Computed values

[r2SCAN+rVV10] P42/nmc-phase HfO2 (tetragonal), lattice-matched to the polar phase's (001) plane under +1% biaxial strain, in its own preferred orientation by energy (remark: not checked against measurements): smallest of the three pseudocubic lattice parameters = 5.025 angstrom, middle pseudocubic lattice parameter = 5.069 angstrom, largest pseudocubic lattice parameter = 5.283 angstrom